formula; case; method; total magnetic moment per cell [Bohr magnetons]; largest single-site spin moment (m_max) [Bohr magnetons]
C-type Y2O3; Sn dopant on an Y site (Sn(Y)) (site 1 of 2), substituted fraction x = 1/16; PBEsol; 0.926; 0.201